Simulation summary

Within HSE, Ta7NbPb (Imm2) is found to have an enthalpy of formation of 0.04 eV per atom.